When θ-tantalum(III) nitride (P-6m2, No. 187) is calculated with LDA (remark: doubtful: it includes the strain energy of another functional's geometry), the formation enthalpy is -1.56 eV/atom. Experimentally, TaN (phase not stated) has a formation enthalpy of -251 kJ/mol, or -1.301 eV/atom (single crystal, 298 K). When TaNbMo2Co10Al2 (Imm2, No. 44) is calculated with HSE06, the formation enthalpy is 0.30 eV/atom.